Simulation summary

formula & symmetry & functional & remark & E_f [eV atom⁻¹] \\
\hline
Cs2PdH6 & Fm-3m & DFT (PBEsol) & - & -0.3 \\
La₂PTe & P4/mmm, #123 & MS0 & - & -1.6 \\
Fe₈Ga & I4/mmm, #139 & DFT (PBEsol) & - & 0.0 \\
LaFe₂C₂ & I4/mmm, #139 & DFT-LDA & doubtful: it includes the strain energy of another functional's geometry & -0.4 \\
ordered V₃W₀.₅Mo₀.₅ & P4/mmm, #123 & HSE06 hybrid DFT & doubtful: it includes the strain energy of another functional's geometry & 0.0 \\
Ta₆GeSi₂ & P6̄2m, #189 & DFT-LDA & - & -0.4 \\
AgBrCl & P2₁/m, #11 & r2SCAN+D4 & doubtful: it includes the strain energy of another functional's geometry & -0.5 \\
In₃GaN₂SbAs & Cm, #8 & r2SCAN+SOC & - & -0.1 \\
HfAg₂ & P6/mmm, #191 & PET-OMat-S (machine-learned potential) & - & 0.0 \\
Au₃ZnGa₂ & P4/mmm, #123 & DFT (PBEsol) & - & -0.1 \\
IrPt & R3̄m, #166 & HSE06 hybrid DFT & doubtful: it includes the strain energy of another functional's geometry & 0.1 \\
VW₃ & Immm, #71 & r2SCAN meta-GGA & - & -0.1 \\
ordered Mg₀.₅Zn₀.₅SiSb₀.₅P₁.₅ & P1, #1 & HSE06 hybrid DFT & - & -0.3 \\
CuGeNO & Pmc21 & MACE-MPA-0 (machine-learned potential) & - & -0.6 \\
ordered BaAl₀.₅In₁.₅Se₂Te₂ & Pm, #6 & r2SCAN+D3(BJ)-ATM & - & -1.1 \\
Ti₂IrGe₅ & C222, #21 & rev-vdW-DF2 & doubtful: it includes the strain energy of another functional's geometry & -0.2 \\